zinc-blende strontia in #216 by DFT (LDA) -> low-frequency dielectric constant 6.8; vs lab value: SrO (cubic, Fm-3m): static permittivity 13.3